Computed values

crystal & symmetry & case & method & remark & result \\
\hline
clean β-Ga$_{2}$O$_{3}$(010) surface & - & surface O atom (bonded to 2 Ga, and to Al of the adsorbate; level with the adsorbate-free surface's top heavy atom) beside reacted AlMe2Cl (split into CH3AlCl (on Ga and O) and CH3 (on Ga)), θ = 0.73 nm⁻² & r2SCAN on r2SCAN+rVV10 geometries & the surface is metastable, as it has a lower form; other products may be lower & ground-state QTAIM charge of O -1.44 e; O Bader charge (core-hole state, incl. hole charge) -0.86 e \\
bare monoclinic HfO2(-111) & - & surface O atom (bonded to W of the adsorbate; 2.7 Å above the adsorbate-free surface's top heavy atom) beside the adsorbed product of the step WF5* → WF4* + F* (earlier: WF6 dissociates at its bond to F), coverage 0.76 per nm² & r2SCAN on r2SCAN+rVV10 geometries & the product may have lower forms & ground-state QTAIM charge of O -0.78 e \\
HfZrO4 & Pc & C on O's site next to Sc on Hf's site, polar orthorhombic phase, Hf and Zr in alternate (001) planes, charge +1, on the O site with 2 Hf at 2.04 to 2.13 Å and 1 Zr at 2.17 Å & r²SCAN & the ground state's spin is unsure & O Bader charge (one atom, 5.1 Å from the defect center) -1.33 e; Zr Bader charge (one atom, 5.4 Å from the defect center) 2.67 e; O Bader charge (one atom, 6.0 Å from the defect center) -1.32 e \\
clean monoclinic ZrO$_{2}$($\bar{1}$11) slab & - & O atom (bonded to O and 2 Zr of the surface) of adsorbed atomic O, θ = 0.75 nm⁻² & r2SCAN on r2SCAN+rVV10 geometries & - & ground-state QTAIM charge of O -0.63 e \\
hydroxylated hexagonal La$_{2}$O$_{3}$(0001) surface at a coverage of 10.0 OH nm⁻² & - & surface O atom (bonded to O and 3 La; 2.6 Å below the adsorbate-free surface's top heavy atom) beside reacted Cl2 (split into 2 × Cl (on La)), θ = 0.83 nm⁻² & r2SCAN on r2SCAN+rVV10 geometries & one of several forms of this termination; the surface is metastable, as it has a lower form; other products may be lower; a little less sure, as it converged slowly & O Bader charge (core-hole state, incl. hole charge) -0.42 e \\